Calculated properties

When Li2PbGeSe2S2 in C2, #5 is calculated with r2SCAN with spin–orbit coupling, the spin splitting of the valence band is 30 meV, the spin-splitting coefficient α_VB is 0.15 eV Å and the conduction-band spin splitting is 760 meV. When C9H14F6N3P in P-1, #2 is calculated with r2SCAN+rVV10, the ΔE_hull is 149 meV per atom, the cohesive energy E_c is 4.52 eV/atom and the density is 1.74 g cm⁻³. When Gd3CoAlS7 in P6_3, #173 is calculated with r2SCAN, the compression modulus is 65 GPa. When PtAu2Sn3 in R-3c, #167 is calculated with r2SCAN, the partial DOS of Pt 5d states at E_F per eV and Pt atom is 0.22, the partial DOS of Au 5d states at E_F per eV and Au atom is 0.092, the partial DOS of Sn 5s states at E_F per eV and Sn atom is 0.10 and the partial DOS of Sn 5p states at E_F per eV and Sn atom is 0.37. When KBiZnTe3 in P2_1/m, #11 is calculated with r2SCAN+rVV10, the mean Bader charge on potassium atoms is 0.81 e, the mean Bader charge on bismuth atoms is 0.87 e, the mean Bader charge on zinc atoms is 0.56 e and the mean Bader charge on tellurium atoms is -0.75 e. We ran r2SCAN on Ti2SnN in R3m, #160 and found that its ΔE_f is -1.1 eV/atom. When Li2NpBr6 in P-31m, #162 is calculated with r2SCAN+rVV10, the electron effective mass is 16.00 m_0. We ran r2SCAN+U on CuNiF6 in R-3, #148 and found that its electron density-of-states effective mass is 14 m_0, its N_C (300 K) is 1.3e+21 per cm³, its E(next same-spin CB) − E(lowest CB) is 1.34 eV, its energy distance to the bottom of the conduction band of opposite spin is 0.33 eV, its effective hole mass is 9.8 m_0 and its m_dh* is 12 m_0.